Within DD-PBE0 on HSE06 geometries, the B–H complex (B(Si)–H(i)) in zircon-type HfSiO4 (charge +1, spin 1/2, about C1 symmetry, nucleus: Si with 4 O at 1.62 to 1.63 Å, 3.2 Å from the atom with the most spin) (remark: the isotropic part lacks core polarization) is found to have a ²⁹Si a_iso of 0.96 MHz and an axial component b of the ²⁹Si hyperfine tensor (A∥ = a + 2b) of -0.37 MHz.
The Mg–P complex (Mg(Si)–P(Si)) in 4H-SiC (P6_3mc) (4H polytype, charge +1, spin 1, on the quasi-cubic site of Si and the quasi-cubic site of Si, about C1 symmetry, nucleus: Si with 4 C at 1.85 to 1.88 Å, 1.85 Å from the atom with the most spin) was studied in r2SCAN on HSE06 geometries (remark: the isotropic part lacks core polarization), where its ²⁹Si a_iso equals 14.6 MHz and its axial component b of the ²⁹Si hyperfine tensor (A∥ = a + 2b) equals -0.51 MHz.